First-principles data

[PBEsol, quasi-harmonic to first order] GaAl3 in Pm-3m: mean linear thermal expansion at 300 K by PBEsol = 24.6 10⁻⁶/K, mean Grüneisen parameter at 300 K by PBEsol = 2.20